First-principles data

Cu(O₂)F in C222₁, T = 300 K | r2SCAN+rVV10 | median mean free path of heat-carrying phonons: 22 nm | median heat-carrier speed: 3.3 km s⁻¹ | median τ of heat-carrying phonons: 6.6 ps